| crystal | case | functional | remark | thermodynamic threshold (T = 0 K) [eV] |
|---|---|---|---|---|
| gas-phase ion-pair dissociation e⁻ + InFI → InF⁺ + I⁻ + e⁻ | - | ωB97M-V//ωB97X-D3(BJ) | not checked against measurements | 7.74 |
| gas-phase dissociative ionization e⁻ + Hf(NH2)2(NMe2) → Hf(NH2)2 + NMe2⁺ + 2 e⁻ | - | ωB97M-V//ωB97X-D3(BJ) | not checked against measurements; the spin-orbit correction may lower a closed shell slightly too much; a ground state's spin is unsure; the ion is taken intact, though it has a lower isomer | 12.52 |
| process e⁻ + BF(OH₂) → B(OH₂)⁻ + F (DEA, gas phase, product anion as loosely associated fragments) | - | r2SCAN-D4//ωB97X-D3(BJ) | not checked against measurements; the neutral has a lower form | 1.80 |
| gas-phase dissociative electron attachment e⁻ + WCp → W + Cp⁻ | - | PBE0-D3(BJ)//ωB97X-D3(BJ) | not checked against measurements; a ground state's spin is unsure; a structure keeps a stray imaginary mode | 1.58 |
| gas-phase negative ion formation via e⁻ + AsO₂(OH) → AsO(OH)⁻ + O | - | PBE0-D3(BJ)//ωB97X-D3(BJ) | not checked against measurements | 1.82 |
| gas-phase electron-impact dissociative ionization GeH₄ + e⁻ → H⁺ + GeH₃ + 2e⁻ | - | CCSD(T)//ωB97X-D3(BJ) | not checked against measurements | 17.21 |
| gas-phase electron-impact dissociative ionization MnOF + e⁻ → F⁺ + MnO + 2e⁻ | - | PBE0-D3(BJ)//ωB97X-D3(BJ) | not checked against measurements | 22.15 |
| the gas-phase dissociative electron attachment e⁻ + (SiMe2OMe)2O → (CH3)2SiOSi(CH3)2OCH3 + OCH3⁻ | parent molecule: 1,3-dimethoxytetramethyldisiloxane | B2GP-PLYP-D3(BJ)//ωB97X-D3(BJ) | not checked against measurements | 3.71 |
| the gas-phase dissociative ionization e⁻ + Sn(nBu)Cl2 → SnCl2⁺ + nBu + 2 e⁻ | - | B2GP-PLYP-D3(BJ)//ωB97X-D3(BJ) | not checked against measurements | 10.83 |
| the gas-phase dissociative ionization e⁻ + CH3CHF2 → CH3CF2 + H⁺ + 2 e⁻ | parent molecule: 1,1-difluoroethane | B2GP-PLYP-D3(BJ)//ωB97X-D3(BJ) | this method's mean absolute error is over its lab check's limit | 17.76 |
| gas-phase dissociative electron attachment e⁻ + Li(Me-amd) → Li + Me-amd⁻ | Me-amd: N,N'-dimethylacetamidinato | r2SCAN-D4//ωB97X-D3(BJ) | not checked against measurements | 1.96 |
| gas-phase negative ion formation via e⁻ + SiHCl₂Br → SiCl₂Br⁻ + H | - | PBE0-D3(BJ)//ωB97X-D3(BJ) | not checked against measurements | 0.76 |
| gas-phase dissociative ionization e⁻ + InCl2(NEt2) → InCl(NEt2)⁺ + Cl + 2 e⁻ | - | r2SCAN-D4//ωB97X-D3(BJ) | not checked against measurements | 10.55 |
| the gas-phase ion-pair formation e⁻ + Mg(NMe2) → Mg⁺ + NMe2⁻ + e⁻ | - | r2SCAN-D4//ωB97X-D3(BJ) | not checked against measurements | 8.31 |
| EI fragmentation Mo(CO)₂(PF₃) + e⁻ → [PF₃]⁺ + Mo(CO)₂ + 2e⁻ (gas phase) | - | B2GP-PLYP-D3(BJ)//ωB97X-D3(BJ) | not checked against measurements; a ground state's spin is unsure | 13.94 |
| gas-phase electron-impact dissociative ionization RuF(CO) + e⁻ → F⁺ + Ru(CO) + 2e⁻ | - | ωB97M-V//ωB97X-D3(BJ) | not checked against measurements | 21.75 |
| the gas-phase dissociative ionization e⁻ + SiCl3(OPh) → SiCl3⁺ + OPh + 2 e⁻ | - | B2GP-PLYP-D3(BJ)//ωB97X-D3(BJ) | not checked against measurements; spin-contaminated | 12.21 |
| the gas-phase dissociative electron attachment e⁻ + MnBr2 → MnBr⁻ + Br | - | CCSD(T)//ωB97X-D3(BJ) | not checked against measurements | 2.41 |
| the gas-phase dissociative electron attachment e⁻ + BMe2(OSiMe3) → BMe(OSiMe3) + CH3⁻ | - | PBE0-D3(BJ)//ωB97X-D3(BJ) | not checked against measurements | 4.27 |
| electron-attachment-induced NH₃ loss from gas-phase YCl₃(NH₃) giving YCl₃⁻ | - | r2SCAN-D4//ωB97X-D3(BJ) | not checked against measurements | -0.13 |
| gas-phase dissociative electron attachment e⁻ + BCl2(Me-amd) → BCl2 + Me-amd⁻ | Me-amd: N,N'-dimethylacetamidinato | r2SCAN-D4//ωB97X-D3(BJ) | not checked against measurements | 3.36 |
| reaction FeI(CO)₃(g) + e⁻ → Fe(CO)₃⁺(g) + I(g) + 2e⁻ | - | ωB97M-V//ωB97X-D3(BJ) | not checked against measurements; far from the other functionals; a ground state's spin is unsure | 9.12 |
| reaction MoCl(CO)₃(g) + e⁻ → Mo(CO)₃⁺(g) + Cl(g) + 2e⁻ | - | PBE0-D3(BJ)//ωB97X-D3(BJ) | not checked against measurements | 11.68 |
| gas-phase dissociative ionization e⁻ + Ru(cod)(CO) → Ru(CO)⁺ + cod + 2 e⁻ | cod: 1,5-cyclooctadiene | B2GP-PLYP-D3(BJ)//ωB97X-D3(BJ) | not checked against measurements | 10.86 |
| gas-phase negative ion formation via e⁻ + SeH(SH) → Se(SH) + H⁻ | - | B2GP-PLYP-D3(BJ)//ωB97X-D3(BJ) | not checked against measurements | 2.24 |
| gas-phase ion-pair dissociation e⁻ + InHBr → InH⁺ + Br⁻ + e⁻ | - | B2GP-PLYP-D3(BJ)//ωB97X-D3(BJ) | not checked against measurements | 6.91 |
| gas-phase DEA process e⁻ + In(OH) → In + OH⁻ | - | ωB97M-V//ωB97X-D3(BJ) | not checked against measurements | 2.29 |
| gas-phase ion-pair formation e⁻ + SiH2(NEt2)2 → SiH2(NEt2)⁻ + NEt2⁺ (rearranged) + e⁻ | - | B2GP-PLYP-D3(BJ)//ωB97X-D3(BJ) | not checked against measurements | 8.03 |
| the gas-phase dissociative ionization e⁻ + WH2Cl → WH2⁺ (rearranged) + Cl + 2 e⁻ | - | ωB97M-V//ωB97X-D3(BJ) | not checked against measurements | 12.82 |
| gas-phase electron-impact dissociative ionization SiHF₂Br + e⁻ → F⁺ + SiHFBr + 2e⁻ | - | ωB97M-V//ωB97X-D3(BJ) | not checked against measurements | 24.20 |
| the gas-phase dissociative electron attachment e⁻ + InMe(nPr) → In(nPr) + CH3⁻ | - | CCSD(T)//ωB97X-D3(BJ) | not checked against measurements | 1.05 |
| the gas-phase dissociative electron attachment e⁻ + BHBr2 → BBr2⁻ + H | - | ωB97M-V//ωB97X-D3(BJ) | not checked against measurements | 2.77 |